Simulation summary

## orthorhombic magnesium niobate (Pbcn), gap: HSE06
the Bethe-Salpeter equation (on r2SCAN's bands) results
BSE-calculated electron–hole binding energy of the lowest-lying spin-singlet exciton: 0.926 eV
E(first bright exciton) − E(S_1): 10 meV
E(first non-dark singlet) − E(S_1): 10 meV
total oscillator strength of the lowest bright exciton: 0.15 per nm³
f_osc (first bright exciton, optimal polarization): 0.5 per nm³
singlet–triplet energy gap ΔE_ST: 319.2 meV

## tetragonal zirconium silicate (I41/amd), gap: HSE06
the Bethe-Salpeter equation (on r2SCAN's bands) results
BSE-calculated electron–hole binding energy of the lowest-lying spin-singlet exciton: 1.079 eV
E(first non-dark singlet) − E(S_1): 0.000 meV
singlet–triplet energy gap ΔE_ST: 114.9 meV

## ceria (CeO2) (Fm-3m), gap: HSE06
the Bethe-Salpeter equation (on r2SCAN's bands) results
BSE-calculated electron–hole binding energy of the lowest-lying spin-singlet exciton: 0.450 eV
E(first bright exciton) − E(S_1): 77 meV
E(first non-dark singlet) − E(S_1): 77 meV
total oscillator strength of the lowest bright exciton: 1.52 per nm³
f_osc (first bright exciton, optimal polarization): 1.5 per nm³
singlet–triplet energy gap ΔE_ST: 18.5 meV

## monoclinic Zn2Li3SbO6 (C2/m)
the Bethe-Salpeter equation (on r2SCAN's bands) results
BSE-calculated electron–hole binding energy of the lowest-lying spin-singlet exciton: 0.491 eV
E(first bright exciton) − E(S_1): 281 meV
E(first non-dark singlet) − E(S_1): 281 meV
total oscillator strength of the lowest bright exciton: 0.19 per nm³
f_osc (first bright exciton, optimal polarization): 0.6 per nm³
singlet–triplet energy gap ΔE_ST: 109.1 meV

## monoclinic GaN5O14 (C2), gap: HSE06
the Bethe-Salpeter equation (on r2SCAN's bands) results
BSE-calculated electron–hole binding energy of the lowest-lying spin-singlet exciton: 1.988 eV
E(first non-dark singlet) − E(S_1): 171 meV
singlet–triplet energy gap ΔE_ST: 454.2 meV

## B1 strontium selenide
the Bethe-Salpeter equation (on r2SCAN's bands) results
BSE-calculated electron–hole binding energy of the lowest-lying spin-singlet exciton: 0.287 eV
E(first bright exciton) − E(S_1): 20 meV
E(first non-dark singlet) − E(S_1): 20 meV
total oscillator strength of the lowest bright exciton: 4.15 per nm³
f_osc (first bright exciton, optimal polarization): 4.2 per nm³
singlet–triplet energy gap ΔE_ST: 64.5 meV

## tetragonal K4SiSe4 (P42/nmc), gap: HSE06
the Bethe-Salpeter equation (on r2SCAN's bands) results
BSE-calculated electron–hole binding energy of the lowest-lying spin-singlet exciton: 0.836 eV
E(first bright exciton) − E(S_1): 586 meV
E(first non-dark singlet) − E(S_1): 140 meV
total oscillator strength of the lowest bright exciton: 0.08 per nm³
f_osc (first bright exciton, optimal polarization): 0.1 per nm³
singlet–triplet energy gap ΔE_ST: 270.5 meV

## orthorhombic tellurium tetrafluoride (P212121), gap: HSE06
the Bethe-Salpeter equation (on r2SCAN's bands) results
BSE-calculated electron–hole binding energy of the lowest-lying spin-singlet exciton: 1.599 eV
E(first bright exciton) − E(S_1): 0.000 meV
E(first non-dark singlet) − E(S_1): 0.000 meV
total oscillator strength of the lowest bright exciton: 3.45 per nm³
f_osc (first bright exciton, optimal polarization): 10.3 per nm³
singlet–triplet energy gap ΔE_ST: 1050.1 meV

## Sr3TiO5 (I4/mcm)
the Bethe-Salpeter equation (on r2SCAN's bands) results
BSE-calculated electron–hole binding energy of the lowest-lying spin-singlet exciton: 0.632 eV
E(first bright exciton) − E(S_1): 257 meV
E(first non-dark singlet) − E(S_1): 24 meV
total oscillator strength of the lowest bright exciton: 0.70 per nm³
f_osc (first bright exciton, optimal polarization): 2.1 per nm³
singlet–triplet energy gap ΔE_ST: 18.7 meV

## BiAl(BO3)2 (C2)
the Bethe-Salpeter equation (on r2SCAN's bands) results
BSE-calculated electron–hole binding energy of the lowest-lying spin-singlet exciton: 1.527 eV
E(first bright exciton) − E(S_1): 0.000 meV
E(first non-dark singlet) − E(S_1): 0.000 meV
total oscillator strength of the lowest bright exciton: 1.81 per nm³
f_osc (first bright exciton, optimal polarization): 5.4 per nm³
singlet–triplet energy gap ΔE_ST: 719.7 meV

## monoclinic Cs2SiB4O9 (C2), gap: G0W0
the Bethe-Salpeter equation (on r2SCAN's bands) results
BSE-calculated electron–hole binding energy of the lowest-lying spin-singlet exciton: 1.154 eV
E(first bright exciton) − E(S_1): 846 meV
E(first non-dark singlet) − E(S_1): 0.000 meV
total oscillator strength of the lowest bright exciton: 0.14 per nm³
f_osc (first bright exciton, optimal polarization): 0.4 per nm³

## orthorhombic Al2ZnGeN4 (Pmn21)
the Bethe-Salpeter equation (on r2SCAN's bands) results
BSE-calculated electron–hole binding energy of the lowest-lying spin-singlet exciton: 0.154 eV
E(first bright exciton) − E(S_1): 0.000 meV
E(first non-dark singlet) − E(S_1): 0.000 meV
total oscillator strength of the lowest bright exciton: 0.27 per nm³
f_osc (first bright exciton, optimal polarization): 0.8 per nm³

## Ruddlesden-Popper Ti2Ca3O7, gap: HSE06
the Bethe-Salpeter equation (on r2SCAN's bands) results
BSE-calculated electron–hole binding energy of the lowest-lying spin-singlet exciton: 0.527 eV
E(first bright exciton) − E(S_1): 104 meV
E(first non-dark singlet) − E(S_1): 47 meV
total oscillator strength of the lowest bright exciton: 0.21 per nm³
f_osc (first bright exciton, optimal polarization): 0.6 per nm³
singlet–triplet energy gap ΔE_ST: 17.0 meV

## tetragonal thallium tetracyanoborate (I41/a), gap: HSE06
the Bethe-Salpeter equation (on r2SCAN's bands) results
BSE-calculated electron–hole binding energy of the lowest-lying spin-singlet exciton: 1.535 eV
E(first non-dark singlet) − E(S_1): 0.000 meV

## CaNb2O6 (Pbcn), gap: G0W0
the Bethe-Salpeter equation (on r2SCAN's bands) results
BSE-calculated electron–hole binding energy of the lowest-lying spin-singlet exciton: 1.188 eV
E(first bright exciton) − E(S_1): 214 meV
E(first non-dark singlet) − E(S_1): 0.000 meV
total oscillator strength of the lowest bright exciton: 0.67 per nm³
f_osc (first bright exciton, optimal polarization): 2.0 per nm³
singlet–triplet energy gap ΔE_ST: 152.6 meV

## tetragonal magnesium orthotitanate (P4322), gap: HSE06
the Bethe-Salpeter equation (on r2SCAN's bands) results
BSE-calculated electron–hole binding energy of the lowest-lying spin-singlet exciton: 1.446 eV
E(first bright exciton) − E(S_1): 0.000 meV
E(first non-dark singlet) − E(S_1): 0.000 meV
total oscillator strength of the lowest bright exciton: 0.14 per nm³
f_osc (first bright exciton, optimal polarization): 0.4 per nm³
singlet–triplet energy gap ΔE_ST: 137.2 meV